| Crystal | Symmetry | Theory | Volumetric mass density [g/cm^3] | Average nearest-neighbor distance [Å] | Lattice constant a [Å] | Average distance d_avg from Al to the 8 nearest atoms [Å] | Average distance d_avg from Mg to the 8 nearest atoms [Å] |
|---|---|---|---|---|---|---|---|
| Pd4Mg3Al | Im-3m | r2SCAN meta-GGA | 7.183 | 2.702 | 6.240 | 2.702 | 2.702 |